Calculated properties

compound  space group  system  functional  result  experiment
Cs₂AgIn₃Te₆  C2/c, #15  -  HSE06  theoretical E_gap 1.87 eV  -
MgV₂S₄  Pnnm, #58  -  r2SCAN+rVV10  ρ 3.59 g/cm^3; decomposition energy (negative if stable) 101 meV atom⁻¹; cohesive energy 4.71 eV atom⁻¹  -
ordered ZnSb₀.₅As₀.₅  P2₁2₁2₁, #19  -  r2SCAN+rVV10  compression modulus 65 GPa  -
LiY₂AlB₈  Amm2, #38  -  r2SCAN  decomposition energy (negative if stable) 48 meV atom⁻¹; Fermi-level density of states 0.15 per eV per atom  -
LaAlTiSnO₆  R3, #146  -  r2SCANh  atomic volume 11.5 Å^3/atom  -
Mg3GaN  Pm-3m  -  r2SCAN  phonon-limited resistivity at room temperature along the most conductive direction (r2SCAN, with any spin-orbit correction) 13.39 uOhm cm  -
Ba₃Ru₂O₁₀  P3, #143  -  HSE06  theoretical smallest direct band-gap energy Eg,dir 2.23 eV  -
ordered Mg₀.₅Cd₀.₅  Pm3̄m, #221  -  r2SCAN, from the optical spectrum  free-carrier plasma frequency ωp 8.55 eV  -
RuCuZn₄  Amm2, #38  -  r2SCAN  modulus of rigidity 35 GPa; modulus of elasticity 96 GPa  -
CaTaSbO₆  P2/c, #13  -  HSE06  atomic volume 13.4 Å^3/atom  -
NaLiYScSeS₃(011̄8) surface  R3m, #160  -  r2SCAN  surface energy γ 0.49 J/m2  -
YTh₂H₆  Immm, #71  pair: Th Y  PET-MAD, in a cluster expansion on structures that the potential relaxed and DFT didn't  antisite fraction at 1000 K from an MLIP-based cluster expansion 66.7 %; chemical ordering energy from a cluster expansion fitted to a machine-learning potential 1 meV atom⁻¹  -
ordered In₀.₅Ga₀.₅P  Pmn2₁, #31  -  HSE06  theoretical E_gap 1.73 eV  In0.5Ga0.5P (alloy, F-43m): band gap 1.85 eV (direct)
AgCuB₂Se₄  P222₁, #17  temperature: 900, bands: hse06, doping: 19  Boltzmann transport at a constant relaxation time (r2SCAN's bands fitted to HSE06's, with spin-orbit coupling)  thermopower at 900 K for 10¹⁹ cm⁻³ hole doping within the constant scattering time approximation 508 μV/K; hole inertial (conductivity) effective mass at 900 K for p = 10¹⁹ cm⁻³ 1.03 m0; p-type complexity factor Nv*K* at 900 K and p = 10¹⁹ cm⁻³ 2.2; (S²σ)_max for hole doping (CRTA, τ = 10 fs, T = 900 K) 53.6 μW/(cm K²); doping-optimized p-type power factor along the most favorable axis at 900 K for a 10 fs scattering time 68.8 μW/(cm K²); best-to-worst-axis S²σ ratio at 900 K, at the hole concentration that maximizes the best-axis S²σ 2.2  -
magnesium telluride (MgTe)  P6₃/mmc, #194  temperature: 300  r2SCAN+rVV10  κL,c(300 K) from DFT (r2SCAN) + phonon BTE 2.59 W/mK  -
Ca₄ZrN₃  P2₁/m, #11  wavelength: 633, thickness: 10  r2SCAN  a* (CIE 1976 L*a*b*) 5; b* color value (+ yellow, − blue) -7; metric chroma (C*) 8; flat-surface solar absorptance 61 %; luminous transmittance in daylight (10 nm film) 65 %; width of the hyperbolic energy window 0.96 eV  -